| formula | symmetry | method | Im ε_inter at ħω = 3 eV | Im ε_inter at ħω = 5 eV |
|---|---|---|---|---|
| LaIrAs | No. 109 | r2SCAN | 11 | 9.4 |